harmonic transition-state theory on rev-vdW-DF2 run on the reaction SiH3SiH2SiH2* → SiH2SiH2* + SiH3* on Si-terminated NiSi2(111) (remark: this method missed its lab check on barriers) finished: log10 of the forward rate constant in s⁻¹ at 200 °C = 3.5, log10 of the forward rate constant in s⁻¹ at 300 °C = 5.0, log10 of the forward rate constant in s⁻¹ at 400 °C = 6.1, log10(k_rev/s⁻¹) at 300 °C, per site at unit coverages = -2.4
harmonic transition-state theory on RPBE//rev-vdW-DF2 run on reaction CH3OH* → CH3* + OH* on Ir(111) precovered with 1.9 (EtCp) per nm², lateral cell area: 1.61 nm² (remark: the reactant is unbound in this method, so this means little) finished: log10 of the forward rate constant in s⁻¹ at 200 °C = -12.0, log10 of the forward rate constant in s⁻¹ at 300 °C = -7.8, log10 of the forward rate constant in s⁻¹ at 400 °C = -4.8
harmonic transition-state theory on r2SCAN+rVV10//rev-vdW-DF2 run on the reaction CoCl2* → CoCl* + Cl* on Co(0001) (remark: the same calculation in rev-vdW-DF2 missed its lab check on barriers; it probably has a faster way to split) finished: log10 of the forward rate constant in s⁻¹ at 200 °C = 11.5, log10 of the forward rate constant in s⁻¹ at 300 °C = 11.7, log10 of the forward rate constant in s⁻¹ at 400 °C = 11.8, log10(k_rev/s⁻¹) at 300 °C, per site at unit coverages = 10.0, log10 of the reaction probability per gas-surface collision at 300 °C = 0.0
harmonic transition-state theory on optB88-vdW//rev-vdW-DF2 run on Rh(acac)(CO)* → Rh(CO)* + acac* on Rh(111), acac: acetylacetonate (remark: the same calculation in rev-vdW-DF2 missed its lab check on barriers) finished: log10 of the forward rate constant in s⁻¹ at 200 °C = 4.0, log10 of the forward rate constant in s⁻¹ at 300 °C = 5.7, log10 of the forward rate constant in s⁻¹ at 400 °C = 6.9, log10(k_rev/s⁻¹) at 300 °C, per site at unit coverages = 10.7
harmonic transition-state theory on RPBE//rev-vdW-DF2 run on HCHO(ads) → CH2(ads) + O(ads) on Si-terminated C54-phase TiSi2(111) finished: log10 of the forward rate constant in s⁻¹ at 200 °C = 6.9, log10 of the forward rate constant in s⁻¹ at 300 °C = 8.0, log10 of the forward rate constant in s⁻¹ at 400 °C = 8.8, log10(k_rev/s⁻¹) at 300 °C, per site at unit coverages = -1.0, log10 of the reaction probability per gas-surface collision at 300 °C = -3.0
harmonic transition-state theory on RPBE//rev-vdW-DF2 run on reaction MoCpN(CO)2* → MoCp(CO)2* + N* on Mo(110) (remark: the saddle has no imaginary mode on a rigid slab) finished: log10 of the forward rate constant in s⁻¹ at 200 °C = 4.9, log10 of the forward rate constant in s⁻¹ at 300 °C = 6.4, log10 of the forward rate constant in s⁻¹ at 400 °C = 7.5, log10(k_rev/s⁻¹) at 300 °C, per site at unit coverages = 7.1
harmonic transition-state theory on RPBE//rev-vdW-DF2 run on the reaction HCHO* → CH2* + O* on Al/Co-terminated CoAl(110) finished: log10 of the forward rate constant in s⁻¹ at 200 °C = 6.8, log10 of the forward rate constant in s⁻¹ at 300 °C = 7.9, log10 of the forward rate constant in s⁻¹ at 400 °C = 8.7, log10(k_rev/s⁻¹) at 300 °C, per site at unit coverages = 1.9, log10 of the reaction probability per gas-surface collision at 300 °C = -2.1
harmonic transition-state theory on optB88-vdW//rev-vdW-DF2 run on reaction Ru(acac)2(CO)2* + O* → Ru(acac)2(CO)* + CO2* on Ru(10-15), acac: acetylacetonate (remark: the same calculation in rev-vdW-DF2 missed its lab check on barriers; only an estimate, as no saddle converged) finished: 200 °C forward rate constant per site at unit coverages, log10(k/s⁻¹) = -2.3, 300 °C forward rate constant per site at unit coverages, log10(k/s⁻¹) = 0.6, 400 °C forward rate constant per site at unit coverages, log10(k/s⁻¹) = 2.7, log10(k_rev/s⁻¹) at 300 °C, per site at unit coverages = -12.8
harmonic transition-state theory on RPBE//rev-vdW-DF2 run on bond scission of adsorbed AlCl2 that gives AlCl* and Cl* on tungsten (110) (remark: a pose with a barely broken bond is lower) finished: log10 of the forward rate constant in s⁻¹ at 200 °C = 13.0, log10 of the forward rate constant in s⁻¹ at 300 °C = 13.1, log10 of the forward rate constant in s⁻¹ at 400 °C = 13.1
harmonic transition-state theory on r2SCAN+rVV10//rev-vdW-DF2 run on CH2C(CH)CH2(ads) → CH2C(C)CH2(ads) + H(ads) on Al-terminated θ-phase CuAl2(001) (remark: the same calculation in rev-vdW-DF2 missed its lab check on barriers; the surface itself rearranges) finished: log10 of the forward rate constant in s⁻¹ at 200 °C = -4.2, log10 of the forward rate constant in s⁻¹ at 300 °C = -1.1, log10 of the forward rate constant in s⁻¹ at 400 °C = 1.1, log10(k_rev/s⁻¹) at 300 °C, per site at unit coverages = 2.8
harmonic transition-state theory on rev-vdW-DF2 run on cleavage of AlH(CH3)F* into AlHF* and CH3* on γ-TiAl(110) terminated by Al (remark: this method missed its lab check on barriers) finished: log10 of the forward rate constant in s⁻¹ at 200 °C = 4.3, log10 of the forward rate constant in s⁻¹ at 300 °C = 5.9, log10 of the forward rate constant in s⁻¹ at 400 °C = 6.9, log10(k_rev/s⁻¹) at 300 °C, per site at unit coverages = 9.7, log10 of the reaction probability per gas-surface collision at 300 °C = 0.0
harmonic transition-state theory on RPBE//rev-vdW-DF2 run on the reaction AlH(CH3)2* → Al(CH3)2* + H* on Al/Sc-terminated Al3Sc(111) finished: log10 of the forward rate constant in s⁻¹ at 200 °C = 12.9, log10 of the forward rate constant in s⁻¹ at 300 °C = 12.9, log10 of the forward rate constant in s⁻¹ at 400 °C = 12.8, log10(k_rev/s⁻¹) at 300 °C, per site at unit coverages = 10.4, log10 of the reaction probability per gas-surface collision at 300 °C = 0.0
harmonic transition-state theory on rev-vdW-DF2 run on reaction NbBr* + H* → Nb* + HBr* on Si-terminated NbSi2(10-12) (remark: this method missed its lab check on barriers; only an estimate, as no saddle converged) finished: 200 °C forward rate constant per site at unit coverages, log10(k/s⁻¹) = -12.8, 300 °C forward rate constant per site at unit coverages, log10(k/s⁻¹) = -8.1, 400 °C forward rate constant per site at unit coverages, log10(k/s⁻¹) = -4.8
harmonic transition-state theory on rev-vdW-DF2 run on surface reaction CH3N_ads → CH2N_ads + H_ads on NiAl(110), Al/Ni termination (remark: this method missed its lab check on barriers) finished: log10 of the forward rate constant in s⁻¹ at 200 °C = 3.7, log10 of the forward rate constant in s⁻¹ at 300 °C = 5.3, log10 of the forward rate constant in s⁻¹ at 400 °C = 6.4, log10(k_rev/s⁻¹) at 300 °C, per site at unit coverages = 7.7
harmonic transition-state theory on optB88-vdW//rev-vdW-DF2 run on elementary step MoO(NH)Cl2* → MoO(HCl)NCl* on β-Mo2N(001) with Mo/N termination (remark: the same calculation in rev-vdW-DF2 missed its lab check on barriers) finished: log10 of the forward rate constant in s⁻¹ at 200 °C = -10.2, log10 of the forward rate constant in s⁻¹ at 300 °C = -6.1, log10 of the forward rate constant in s⁻¹ at 400 °C = -3.1
harmonic transition-state theory on rev-vdW-DF2 run on surface reaction HF(ads) → F(ads) + H(ads) on Al/Ir-terminated IrAl(110) (remark: this method missed its lab check on barriers) finished: log10 of the forward rate constant in s⁻¹ at 200 °C = 12.6, log10 of the forward rate constant in s⁻¹ at 300 °C = 12.6, log10 of the forward rate constant in s⁻¹ at 400 °C = 12.5, log10(k_rev/s⁻¹) at 300 °C, per site at unit coverages = 3.4, log10 of the reaction probability per gas-surface collision at 300 °C = -0.2